{"compound": "La3Ni4Ga4", "space_group": "I-43m", "method": "r2SCAN", "net magnetic moment [μB/atom]": 0.11}
{"compound": "InCr3S5", "space_group": "C2/m", "method": "r2SCAN", "net magnetic moment [μB/atom]": 0.00}
{"compound": "MnNpCl5", "space_group": "C2/c", "method": "r²SCAN+U+rVV10", "net magnetic moment [μB/atom]": 0.14}
{"compound": "ZnVO3", "space_group": "P-1", "method": "r²SCAN+U", "net magnetic moment [μB/atom]": 0.20}
{"compound": "C12H12N2O16Yb2", "space_group": "P-1", "method": "r²SCAN+rVV10", "net magnetic moment [μB/atom]": 0.00}
{"compound": "FePt3Ga", "space_group": "C2/c", "method": "r2SCAN", "net magnetic moment [μB/atom]": 0.78}
{"compound": "CeMn2Ge2", "space_group": "I4/mmm", "experimental value": "saturation moment per atom = 0.62 μB (ThCr2Si2 type, powder, 4.2 K, at 20 kOe, Faraday method)", "method": "r2SCAN", "net magnetic moment [μB/atom]": 0.00}
{"compound": "Cs3GdV2O8", "space_group": "P-3m1", "method": "r2SCAN", "net magnetic moment [μB/atom]": 0.50}
{"compound": "Tl4La3NpS8", "space_group": "R-3m", "method": "r²SCAN+rVV10", "net magnetic moment [μB/atom]": 0.00}
{"compound": "La2Ni9Si", "space_group": "Cmmm", "method": "r2SCAN", "net magnetic moment [μB/atom]": 0.12}
{"compound": "MnPd6Ag5", "space_group": "Cmmm", "method": "r2SCAN", "net magnetic moment [μB/atom]": 0.00}
{"compound": "Cr2CoIr8", "space_group": "C2/m", "method": "r2SCAN", "net magnetic moment [μB/atom]": 0.00}
{"compound": "CsMnRu2O8", "space_group": "P-1", "method": "r2SCAN", "net magnetic moment [μB/atom]": 0.00}
{"compound": "Y5Ir2Pd", "space_group": "I4/mcm", "method": "r2SCAN", "net magnetic moment [μB/atom]": 0.04}
{"compound": "CaTi2O(PO4)2", "space_group": "Pnma", "method": "r²SCAN+U", "net magnetic moment [μB/atom]": 0.14}
{"compound": "Ca2Co(CN)2", "space_group": "Ibam", "method": "r2SCAN", "net magnetic moment [μB/atom]": 0.04}
{"compound": "AmAtF", "space_group": "P4/nmm", "method": "r²SCAN+rVV10", "net magnetic moment [μB/atom]": 0.00}
{"compound": "Mn3Ni2Pt3", "space_group": "Immm", "method": "r2SCAN", "net magnetic moment [μB/atom]": 0.00}
{"compound": "YScP", "space_group": "I4/mmm", "method": "r2SCAN", "net magnetic moment [μB/atom]": 0.38}
{"compound": "Sc6Al2N", "space_group": "Fm-3m", "method": "r2SCAN", "net magnetic moment [μB/atom]": 0.09}
{"compound": "Hf2VIn", "space_group": "P4/mmm", "method": "r2SCAN", "net magnetic moment [μB/atom]": 0.42}
{"compound": "Sc4SnSbN", "space_group": "Cmcm", "method": "r2SCAN", "net magnetic moment [μB/atom]": 0.23}
{"compound": "In5Np2Cl12", "space_group": "C2/m", "method": "r²SCAN+U", "net magnetic moment [μB/atom]": 0.37}
{"compound": "YMn4Am3O12", "space_group": "Pm", "method": "r²SCAN+U", "net magnetic moment [μB/atom]": 0.10}